rev-vdW-DF2 gives the H adatom on acetylacetonate-covered Mo(321) (2.4 ligands nm⁻²) (1.67 nm² cell, acac: acetylacetonate) a net adsorbate charge (Bader partitioning of the electron density) of -0.44 e, a change in work function due to adsorption of 0.03 eV and a largest harmonic frequency of the adsorbed species of 1382 cm-1. rev-vdW-DF2 predicts that Ir(Me-amd)(CO)2 adsorbed on Ir(111) precovered with 15.5 Zn per nm² (1.61 nm² cell, Me-amd: N,N'-dimethylacetamidinate) has a net adsorbate charge (Bader partitioning of the electron density) of -0.37 e, a change in work function due to adsorption of -0.67 eV and a largest harmonic frequency of the adsorbed species of 3030 cm-1. rev-vdW-DF2 predicts that RhCl(PF₃)₂ on the (211) surface of rhodium precovered with 7.3 CO species per nm² (slab cell with a surface area of 1.78 nm²) (remark: it may split as it lands) has a net adsorbate charge (Bader partitioning of the electron density) of -0.16 e, a change in work function due to adsorption of -0.13 eV and a largest harmonic frequency of the adsorbed species of 867 cm-1. rev-vdW-DF2 gives SiHCl₂ adsorbed on the mixed cobalt/silicon-terminated (100) face of CoSi already covered with 4.3 PF₃ species per square nanometer (slab cell with a surface area of 1.17 nm²) a net adsorbate charge (Bader partitioning of the electron density) of -0.04 e, a change in work function due to adsorption of 0.12 eV and a largest harmonic frequency of the adsorbed species of 2174 cm-1. rev-vdW-DF2 gives CH₃NH adsorbed on the Al-terminated NiAl(100) surface a net adsorbate charge (Bader partitioning of the electron density) of -0.90 e, a Δφ on adsorption at 1.0 nm² per adsorbate of -0.44 eV and a largest harmonic frequency of the adsorbed species of 3236 cm-1. rev-vdW-DF2 gives HCO(ads) on Cl-precovered Ru(0001) with an Cl areal density of 5.9 × 10^14 cm⁻² (slab cell with a surface area of 1.02 nm²) a net adsorbate charge (Bader partitioning of the electron density) of -0.50 e, a change in work function due to adsorption of 0.07 eV and a largest harmonic frequency of the adsorbed species of 2874 cm-1. rev-vdW-DF2 gives HCHO adsorbed on Si-terminated NbSi2(10-12) precovered with 15.6 Si per nm² (1.53 nm² cell) (remark: the surface itself rearranges; the layer rearranges into a lower form than its reference; an adsorbed state may be short-lived; the layer has a lower arrangement that the search missed; the layer is metastable) a net adsorbate charge (Bader partitioning of the electron density) of -1.35 e, a change in work function due to adsorption of -0.25 eV and a largest harmonic frequency of the adsorbed species of 2988 cm-1. r2SCAN+rVV10 gives SiH₂Cl₂ adsorbed on fluorinated MgO(111) with 13.1 bridging F per nm² (undissociated, 1.09 molecules/nm²) a Bader net charge on the adsorbed molecule or its fragments of 0.02 e and a ΔE_vac on adsorption of -0.12 eV. r2SCAN+rVV10 predicts that O₂ on GaN(0001) covered by Cl at three-quarters of a monolayer, counted per top Ga atom (undissociated, 0.95 molecules/nm²) (remark: the slab has an unscreened polarization field) has a Bader net charge on the adsorbed molecule or its fragments of -0.01 e, a ΔE_vac on adsorption of -0.01 eV and an absolute value of the Hirshfeld magnetic moment on the adsorbate of 1.99 μ_B.